Calculated properties

Calculations on Ir₅La₇ [C2/m] with r²SCAN yield a G of 21 GPa and a Young modulus of 58 GPa. With r²SCAN, we obtain for Sr2Ru3O8 [C2/m] a K0 of 127 GPa. Calculations on Ho3SnTe2 [C2/m] with optB86b-vdW (remark: 4f moments left out) yield a magnetic moment of 0.00 μ_B/atom. Calculations on Zr [Fm-3m] with r²SCAN yield an electrical resistivity of a square nanowire 8 nm wide at 300 K (r2SCAN, with any SOC correction) of 39.8 μΩ·cm, a τ_Drude(300 K) of 3.4 fs, a r2SCAN Ziman electron-phonon resistivity at 77 K, SOC-corrected where applicable of 6.66 μΩ·cm, an unscreened plasma frequency ωp from the r²SCAN functional of 6.54 eV, a temperature coefficient of the phonon-limited resistivity at 300 K (r2SCAN, with any spin-orbit correction) of 0.348 % per K and a maximum-to-minimum directional resistivity ratio from r2SCAN with any spin-orbit coupling correction of 1.00.